Simulation summary

Calculations on Ni2SSe2 (No. 166) (external pressure of 6 GPa) with r2SCAN+rVV10 yield a change in volume of -6.434 %. Calculations on C2H6N10O2 (No. 2) (external pressure of 3 GPa) with HSE06+D3 (remark: doubtful: two programs disagree under rVV10) yield a change in volume of -11.68 %. Calculations on In2Al5As4P3 (No. 160) (external pressure of 2 GPa) with hybrid DFT (HSE06) yield a change in volume of -2.480 %. With DFT (r2SCAN), we obtain for Pt3AuSn8 (No. 148) (external pressure of 6 GPa) a change in volume of -5.531 %. With DFT-PBEsol, we obtain for CoNiCu (No. 156) (external pressure of 8 GPa) a change in volume of -3.509 %. Calculations on Mg3Hg5S8 (R3m) (at 3 GPa) with hybrid DFT (HSE06) yield a change in volume of -4.511 %. With DFT (r2SCAN), we obtain for Ni2Cu7Sn3 (P3m1) (at 10 GPa) a change in volume of -5.898 %. With r2SCAN+D3(BJ), we obtain for Sb3Ga3N5As (No. 156) (external pressure of 1 GPa) a change in volume of -2.567 %. Calculations on FeNi2Ga (No. 123) (external pressure of 2.5 GPa) with DFT-PBEsol yield a change in volume of -1.238 %. Calculations on Cs2TaOBr5 (No. 107) (external pressure of 4.5 GPa) with hybrid DFT (HSE06) yield a change in volume of -21.60 %. With hybrid DFT (HSE06), we obtain for Sr2BiSbO6 (R-3) (at 8 GPa) a change in volume of -5.242 %. With DFT-PBEsol, we obtain for MnFePtNi (P4mm) (at 6 GPa) (remark: not the ground state) a change in volume of -2.989 %. With DFT (r2SCAN), we obtain for Si4CSn3 (No. 160) (external pressure of 2 GPa) a change in volume of -2.663 %. Calculations on VWS3Se (No. 156) (external pressure of 2 GPa) with r2SCAN+D3(BJ) yield a change in volume of -3.915 %. Calculations on BaAg2As2 (I4/mmm) (at 1 GPa) with DFT (r2SCAN) yield a change in volume of -1.515 %. Calculations on tungsten diselenide (No. 187) (external pressure of 2 GPa) with r2SCAN+rVV10 yield a change in volume of -4.221 %. Calculations on Y2ScNi9 (No. 166) (external pressure of 1.5 GPa) with DFT-PBEsol yield a change in volume of -0.966 %. With DFT (r2SCAN), we obtain for Ga2Al2B3As7 (No. 160) (external pressure of 15 GPa) a change in volume of -12.03 %. Calculations on IrCo8 (No. 139) (external pressure of 16 GPa) with DFT-PBEsol yield a change in volume of -5.596 %. Calculations on CoCu (No. 164) (external pressure of 10 GPa) with DFT-PBEsol yield a change in volume of -4.466 %. With DFT-PBEsol, we obtain for Fe4Pt4Ni (I4/mmm) (at 4 GPa) a change in volume of -1.679 %. Calculations on oxygen (No. 136) (external pressure of 8 GPa) with HSE06+D3 yield a change in volume of -37.13 %. With DFT (r2SCAN), we obtain for Au4CuBi4 (I-42m) (at 4 GPa) a change in volume of -4.209 %. With DFT (r2SCAN), we obtain for Ca3HfTiO7 (I4mm) (at 4 GPa) a change in volume of -2.386 %.